Simulation summary

[PBE+D3(BJ)] Nb₂O₅ (P2₁/m, #11), -1.2% uniaxial strain along [100] (remark: doubtful): effective mass of electrons = 1.04 m_e [experimental value: Nb2O5 (α): electron mass = 4 m_e (oxygen-deficient, n-type, Seebeck effect)]
[GGA-PBE] ordered AlAs₀.₇₅Sb₀.₂₅ (Cm, #8), +0.5% biaxial strain in the (010) plane: effective mass of electrons = 0.10 m_e
[GGA-PBEsol] TiO₂ (Fd3̄m, #227): effective mass of electrons = 0.92 m_e [experimental value: TiO2 (anatase, I41/amd): electron mass = 1 m_e (smallest effective mass, slightly oxygen-deficient)]
[r2SCAN+D3(BJ)] ordered GaTe₀.₂₅Se₀.₇₅ (P3m1, #156): effective mass of electrons = 0.15 m_e
[LAK] Li₂SrTa₂O₇ (I4/mmm, #139), on the lattice of Li2CaTa2O7: effective mass of electrons = 0.46 m_e
[PBEsol+U] TaNb₂VO₁₀ (Pm, #6), +1% uniaxial strain along [010] (remark: doubtful: the differences between the cells may be largely numerical noise or rounding): effective mass of electrons = 1.52 m_e
[GGA-PBE] ordered Mg₀.₄Zn₀.₆O (C2/m, #12): effective mass of electrons = 0.24 m_e
[GGA-PBEsol] HgBe₃S₂Se₂ (Pmm2, #25), +2% biaxial strain in the (010) plane: effective mass of electrons = 0.24 m_e
[GGA-PBEsol] Bi₂WO₆ (Cmce, #64), -1% uniaxial strain along [001] (remark: doubtful): effective mass of electrons = 0.33 m_e
[WC] PdTe₂, two-dimensional (2D) nanosheet, +2% biaxial strain in its plane (remark: doubtful): effective mass of electrons = 0.54 m_e
[GGA-PBE] Ga₃Al₃NAs₅ (Pmm2, #25), -0.8% biaxial strain in the (001) plane (remark: doubtful): effective mass of electrons = 0.20 m_e
[PW91] Au₈O₃S (P4̄2m, #111): effective mass of electrons = 0.62 m_e